First-principles data

formula; case; method; ²⁵Mg nuclear quadrupole coupling constant [MHz]; integrated spin magnetization in the atom's Voronoi volume [electrons]
rock-salt MgO; complex formed by an O vacancy and an O vacancy, charge +1, spin 1/2, about D2h symmetry, nucleus: Mg with 4 O at 2.05 to 2.11 Å, 3.03 Å from the atom with the most spin, mean of 2 alike; DD-PBE0 on HSE06 geometries; 4.64; 0.051